amorphous InGaZnO<sub>4</sub> cooled from the melt at 270 K/ps, In atom (bonded to 5 O; 3.89 Å from the defect) at an O vacancy (charge 0; the missing O was bonded to 2 In, 1 Ga and 1 Zn; nearest metals Ga at 1.6 Å, In at 1.9 Å, Zn at 2.0 Å, In at 2.3 Å and In at 3.6 Å) | LAK on r²SCAN geometries (remark: such values missed their lab check, which had only other elements; a learned potential made the glass; the sign means little, as η is near 1) | quadrupole coupling C_Q of ¹¹⁵In: -170 MHz